DFT results

Within r2SCAN meta-GGA, the 11 O atoms (those within 4 Å of the defect) at interstitial H (charge -1; as H on metal; nearest metals Ga at 1.7 Å, In at 2.1 Å, Zn at 3.5 Å, Ga at 3.6 Å and Ga at 3.8 Å) in amorphous In-Ga-Zn-O (In:Ga:Zn = 1:2:1) (remark: not checked against measurements; a learned potential made the glass; usually not the lowest form at this charge; includes a lasting rearrangement of the glass; without the cell's charged background, about 0.2 eV higher per unit of positive charge) is found to have a mean initial-state O 1s binding-energy shift (relative to the same atoms without the defect) of -0.04 eV.
The 13 non-hydroxyl O atoms (those within 4 Å of the defect) at interstitial H (charge +1; as a hydroxyl; nearest metals Zn at 2.4 Å, In at 2.5 Å, In at 2.6 Å, In at 2.7 Å and In at 3.0 Å) in amorphous In-Ga-Zn-O (In:Ga:Zn = 5:1:6) was studied in r2SCAN meta-GGA (remark: not checked against measurements; a learned potential made the glass; the structure isn't a minimum in HSE06; without the cell's charged background, about 0.2 eV higher per unit of positive charge), where its mean initial-state O 1s binding-energy shift (relative to the same atoms without the defect) equals 0.16 eV.
Within r2SCAN meta-GGA, the 16 O atoms (those within 4 Å of the defect) at an O vacancy holding one H (charge -1; as H on metal; the missing O was bonded to 3 In; nearest metals In at 1.8 Å, In at 2.1 Å, In at 2.7 Å, In at 3.5 Å and In at 3.6 Å) in amorphous In-Zn-O with In:Zn = 2:1 (remark: not checked against measurements; a learned potential made the glass; it may ionize in a larger cell; metals trap two of the electrons, and in HSE06 such forms are almost never as stable as charge +1; without the cell's charged background, about 0.2 eV higher per unit of positive charge) is found to have a mean initial-state O 1s binding-energy shift (relative to the same atoms without the defect) of -0.01 eV.
Within r2SCAN meta-GGA, the 11 O atoms (those within 4 Å of the defect) at an O vacancy (charge +2; the missing O was bonded to 2 In, 1 Ga and 1 Zn; nearest metals In at 2.5 Å, Zn at 2.5 Å, In at 2.6 Å, Ga at 3.1 Å and Ga at 3.1 Å) in amorphous In-Ga-Zn-O (In:Ga:Zn = 3:2:1) (remark: not checked against measurements; a learned potential made the glass; without the cell's charged background, about 0.2 eV higher per unit of positive charge) is found to have a mean initial-state O 1s binding-energy shift (relative to the same atoms without the defect) of -0.07 eV.
The 10 O atoms (those within 4 Å of the defect) at an O vacancy holding one H (charge -1; as H on metal; the missing O was bonded to 2 In and 1 Ga; nearest metals Ga at 1.6 Å, In at 2.4 Å, In at 2.5 Å, Ga at 3.2 Å and Ga at 3.4 Å) in amorphous In-Ga-O with In:Ga = 1:2 was studied in r2SCAN meta-GGA (remark: not checked against measurements; a learned potential made the glass; metals trap two of the electrons, and in HSE06 such forms are almost never as stable as charge +1; includes a lasting rearrangement of the glass; without the cell's charged background, about 0.2 eV higher per unit of positive charge), where its mean initial-state O 1s binding-energy shift (relative to the same atoms without the defect) equals 0.19 eV.
The 13 O atoms (those within 4 Å of the defect) at an O vacancy (charge 0; the missing O was bonded to 4 In; nearest metals In at 1.9 Å, In at 2.2 Å, In at 2.3 Å, In at 2.7 Å and In at 3.9 Å) in amorphous In-Ga-Zn-O (In:Ga:Zn = 4:1:1) was studied in r2SCAN meta-GGA (remark: not checked against measurements; a learned potential made the glass), where its mean initial-state O 1s binding-energy shift (relative to the same atoms without the defect) equals 0.01 eV.
The 11 non-hydroxyl O atoms (those within 4 Å of the defect) at interstitial H (charge -1; as a hydroxyl; nearest metals Zn at 2.5 Å, Ga at 2.7 Å, In at 2.7 Å, Zn at 2.7 Å and In at 2.9 Å) in amorphous In-Ga-Zn-O (In:Ga:Zn = 3:1:1) was studied in r2SCAN meta-GGA (remark: not checked against measurements; a learned potential made the glass; it may ionize in a larger cell; metals trap two of the electrons, and in HSE06 such forms are almost never as stable as charge +1; without the cell's charged background, about 0.2 eV higher per unit of positive charge), where its mean initial-state O 1s binding-energy shift (relative to the same atoms without the defect) equals -0.02 eV.
Within r2SCAN meta-GGA, the 12 O atoms (those within 4 Å of the defect) at an O vacancy (charge +2; the missing O was bonded to 2 In and 1 Ga; nearest metals In at 2.0 Å, In at 2.1 Å, Ga at 2.4 Å, In at 2.9 Å and Ga at 3.4 Å) in amorphous In-Ga-O with In:Ga = 2:1 (remark: not checked against measurements; a learned potential made the glass; includes a lasting rearrangement of the glass; without the cell's charged background, about 0.2 eV higher per unit of positive charge) is found to have a mean initial-state O 1s binding-energy shift (relative to the same atoms without the defect) of 0.00 eV.
The 17 O atoms (those within 4 Å of the defect) at an O vacancy holding two H (charge 0; as two H on metals; the missing O was bonded to 3 Ga; nearest metals Ga at 1.9 Å, Ga at 1.9 Å, Ga at 2.1 Å, Ga at 3.1 Å and Ga at 3.6 Å) in amorphous In-Ga-O with In:Ga = 1:5 was studied in r2SCAN meta-GGA (remark: not checked against measurements; a learned potential made the glass), where its mean initial-state O 1s binding-energy shift (relative to the same atoms without the defect) equals -0.01 eV.
Within r2SCAN meta-GGA, the 10 O atoms (those within 4 Å of the defect) at interstitial H (charge -1; as H on metal; nearest metals Ga at 1.5 Å, In at 2.0 Å, In at 2.8 Å, Ga at 3.1 Å and In at 3.5 Å) in amorphous In-Ga-O with In:Ga = 1:1 (remark: not checked against measurements; a learned potential made the glass; usually not the lowest form at this charge; without the cell's charged background, about 0.2 eV higher per unit of positive charge) is found to have a mean initial-state O 1s binding-energy shift (relative to the same atoms without the defect) of -0.13 eV.
Within r2SCAN meta-GGA, the 14 O atoms (those within 4 Å of the defect) at an O vacancy holding one H (charge +1; as H on metal; the missing O was bonded to 1 In, 2 Ga and 1 Zn; nearest metals Ga at 2.0 Å, Zn at 2.1 Å, In at 2.3 Å, Ga at 2.4 Å and Ga at 3.4 Å) in amorphous In-Ga-Zn-O (In:Ga:Zn = 2:3:1) (remark: not checked against measurements; a learned potential made the glass; includes a lasting rearrangement of the glass; without the cell's charged background, about 0.2 eV higher per unit of positive charge) is found to have a mean initial-state O 1s binding-energy shift (relative to the same atoms without the defect) of 0.05 eV.
The 18 non-hydroxyl O atoms (those within 4 Å of the defect) at an O vacancy holding two H (charge +2; as one H on metal and a hydroxyl; the missing O was bonded to 1 In and 3 Zn; nearest metals In at 1.9 Å, Zn at 2.2 Å, Zn at 2.2 Å, Zn at 2.3 Å and In at 3.3 Å) in amorphous In-Zn oxide (In:Zn = 1:3) was studied in r2SCAN meta-GGA (remark: not checked against measurements; a learned potential made the glass; without the cell's charged background, about 0.2 eV higher per unit of positive charge), where its mean initial-state O 1s binding-energy shift (relative to the same atoms without the defect) equals 0.15 eV.
The 14 O atoms (those within 4 Å of the defect) at an O vacancy holding one H (charge +1; as H on metal; the missing O was bonded to 1 Ga and 3 Zn; nearest metals Ga at 1.8 Å, Zn at 2.1 Å, Zn at 2.6 Å, Zn at 2.8 Å and Ga at 3.2 Å) in amorphous Ga-Zn-O with Ga:Zn = 1:5 was studied in r2SCAN meta-GGA (remark: not checked against measurements; a learned potential made the glass; without the cell's charged background, about 0.2 eV higher per unit of positive charge), where its mean initial-state O 1s binding-energy shift (relative to the same atoms without the defect) equals 0.16 eV.
Within r2SCAN meta-GGA, the 9 O atoms (those within 4 Å of the defect) at an O vacancy (charge +2; the missing O was bonded to 3 In; nearest metals In at 2.3 Å, In at 2.5 Å, In at 2.8 Å, In at 3.2 Å and In at 3.2 Å) in amorphous In-Zn-O with In:Zn = 5:1 (remark: not checked against measurements; a learned potential made the glass; without the cell's charged background, about 0.2 eV higher per unit of positive charge) is found to have a mean initial-state O 1s binding-energy shift (relative to the same atoms without the defect) of 0.28 eV.
Within r2SCAN meta-GGA, the 10 non-hydroxyl O atoms (those within 4 Å of the defect) at interstitial H (charge -1; as a hydroxyl; nearest metals In at 2.5 Å, In at 2.5 Å, Zn at 2.9 Å, In at 2.9 Å and Zn at 3.0 Å) in amorphous In-Ga-Zn-O (In:Ga:Zn = 2:1:3) (remark: not checked against measurements; a learned potential made the glass; metals trap two of the electrons, and in HSE06 such forms are almost never as stable as charge +1; includes a lasting rearrangement of the glass; without the cell's charged background, about 0.2 eV higher per unit of positive charge) is found to have a mean initial-state O 1s binding-energy shift (relative to the same atoms without the defect) of -0.14 eV.
Within r2SCAN meta-GGA, the 17 non-hydroxyl O atoms (those within 4 Å of the defect) at an O vacancy holding two H (charge +2; as one H on metal and a hydroxyl; the missing O was bonded to 1 Ga and 3 Zn; nearest metals Ga at 1.7 Å, Zn at 2.1 Å, Zn at 2.3 Å, Zn at 2.9 Å and Ga at 3.4 Å) in amorphous Ga-Zn-O with Ga:Zn = 1:2 (remark: not checked against measurements; a learned potential made the glass; without the cell's charged background, about 0.2 eV higher per unit of positive charge) is found to have a mean initial-state O 1s binding-energy shift (relative to the same atoms without the defect) of 0.28 eV.
Within r2SCAN meta-GGA, the 9 O atoms (those within 4 Å of the defect) at an O vacancy (charge +2; the missing O was bonded to 3 In; nearest metals In at 2.1 Å, In at 2.2 Å, In at 2.5 Å, In at 3.4 Å and In at 3.8 Å) in non-crystalline In<sub>2</sub>O<sub>3</sub> (remark: not checked against measurements; a learned potential made the glass; without the cell's charged background, about 0.2 eV higher per unit of positive charge) is found to have a mean initial-state O 1s binding-energy shift (relative to the same atoms without the defect) of 0.26 eV.
Within r2SCAN meta-GGA, the 12 non-hydroxyl O atoms (those within 4 Å of the defect) at interstitial H (charge +1; as a hydroxyl; nearest metals Ga at 2.3 Å, Ga at 2.3 Å, Ga at 2.5 Å, Ga at 2.5 Å and Ga at 3.1 Å) in non-crystalline Ga<sub>2</sub>O<sub>3</sub> (remark: not checked against measurements; a learned potential made the glass; without the cell's charged background, about 0.2 eV higher per unit of positive charge) is found to have a mean initial-state O 1s binding-energy shift (relative to the same atoms without the defect) of 0.08 eV.
Within r2SCAN meta-GGA, the 12 O atoms (those within 4 Å of the defect) at an O vacancy holding one H (charge -1; as H on metal; the missing O was bonded to 4 Zn; nearest metals Zn at 1.8 Å, Zn at 1.8 Å, Zn at 2.0 Å, Zn at 2.1 Å and Zn at 2.9 Å) in amorphous In-Zn-O with In:Zn = 1:2 (remark: not checked against measurements; a learned potential made the glass; it may ionize in a larger cell; metals trap two of the electrons, and in HSE06 such forms are almost never as stable as charge +1; without the cell's charged background, about 0.2 eV higher per unit of positive charge) is found to have a mean initial-state O 1s binding-energy shift (relative to the same atoms without the defect) of 0.06 eV.
The 13 O atoms (those within 4 Å of the defect) at an O vacancy (charge 0; the missing O was bonded to 1 Ga and 2 Zn; nearest metals Ga at 1.4 Å, Zn at 1.5 Å, Zn at 1.8 Å, Ga at 3.3 Å and Ga at 3.4 Å) in amorphous Ga-Zn-O with Ga:Zn = 1:1 was studied in r2SCAN meta-GGA (remark: not checked against measurements; a learned potential made the glass), where its mean initial-state O 1s binding-energy shift (relative to the same atoms without the defect) equals -0.05 eV.
The 14 O atoms (those within 4 Å of the defect) at an O vacancy holding one H (charge +1; as H on metal; the missing O was bonded to 3 Ga; nearest metals Ga at 1.9 Å, Ga at 2.0 Å, Ga at 2.3 Å, Ga at 3.4 Å and Ga at 3.4 Å) in amorphous Ga-Zn-O with Ga:Zn = 5:1 was studied in r2SCAN meta-GGA (remark: not checked against measurements; a learned potential made the glass; without the cell's charged background, about 0.2 eV higher per unit of positive charge), where its mean initial-state O 1s binding-energy shift (relative to the same atoms without the defect) equals 0.16 eV.
Within r2SCAN meta-GGA, the 17 O atoms (those within 4 Å of the defect) at an O vacancy with one H 2.3 Å away (charge -1; as H on metal; the missing O was bonded to 3 In and 1 Ga; the metals nearest to the vacant site are Ga at 1.8 Å, In at 2.1 Å, In at 2.3 Å, In at 2.7 Å and Zn at 3.0 Å) in amorphous In-Ga-Zn-O (In:Ga:Zn = 3:1:2) (remark: not checked against measurements; a learned potential made the glass; the structure isn't a minimum in HSE06; it may ionize in a larger cell; metals trap two of the electrons, and in HSE06 such forms are almost never as stable as charge +1; without the cell's charged background, about 0.2 eV higher per unit of positive charge) is found to have a mean initial-state O 1s binding-energy shift (relative to the same atoms without the defect) of -0.06 eV.
The 11 non-hydroxyl O atoms (those within 4 Å of the defect) at interstitial H (charge +1; as a hydroxyl; nearest metals Zn at 2.5 Å, In at 2.7 Å, In at 2.8 Å, In at 2.8 Å and In at 3.4 Å) in amorphous In-Ga-Zn-O (In:Ga:Zn = 10:1:1) was studied in r2SCAN meta-GGA (remark: not checked against measurements; a learned potential made the glass; without the cell's charged background, about 0.2 eV higher per unit of positive charge), where its mean initial-state O 1s binding-energy shift (relative to the same atoms without the defect) equals 0.04 eV.
The 11 O atoms (those within 4 Å of the defect) at interstitial H (charge -1; as H on metal; nearest metals Zn at 1.8 Å, Zn at 1.8 Å, Zn at 2.5 Å, Zn at 2.7 Å and In at 3.0 Å) in amorphous In-Ga-Zn-O (In:Ga:Zn = 1:1:2) was studied in r2SCAN meta-GGA (remark: not checked against measurements; a learned potential made the glass; usually not the lowest form at this charge; without the cell's charged background, about 0.2 eV higher per unit of positive charge), where its mean initial-state O 1s binding-energy shift (relative to the same atoms without the defect) equals -0.15 eV.
Within r2SCAN meta-GGA, the 12 non-hydroxyl O atoms (those within 4 Å of the defect) at interstitial H (charge +1; as a hydroxyl; nearest metals Zn at 2.5 Å, In at 2.6 Å, In at 2.7 Å, Zn at 2.9 Å and In at 3.1 Å) in amorphous In-Ga-Zn-O (In:Ga:Zn = 2:1:2) (remark: not checked against measurements; a learned potential made the glass; without the cell's charged background, about 0.2 eV higher per unit of positive charge) is found to have a mean initial-state O 1s binding-energy shift (relative to the same atoms without the defect) of 0.03 eV.